DFT results

With TASK, we obtain for C14H18Ag2Cl4N2 (C2/m) (remark: doubtful) an electron effective mass m* of 2.06 m_e.
With rev-vdW-DF2, we obtain for ordered MoTe1.75Se0.25 (Cm) (remark: doubtful) an electron effective mass m* of 0.53 m_e.
Calculations on Na2AuGaF6 (C2/m) (at the lattice parameters of Ag2AuGaF6) with PBEsol yield an electron effective mass m* of 0.81 m_e.
With SCAN, we obtain for pentaerythritol (C5H12O4) an electron effective mass m* of 0.82 m_e.